Simulation summary

Compound	Case	Functional	Remark	d(Ti–Cl) of the new bond in the product [Å]
TiN(111), with a full layer of O in the places of the next N, and H on one O in three	etch step *Ti + *OH + HCl(g) → *Ti-Cl + H2O(g) (HCl turning OH into H2O), 0.93 nm² cell	r2SCAN+rVV10	a surface atom is also pulled from its site	2.22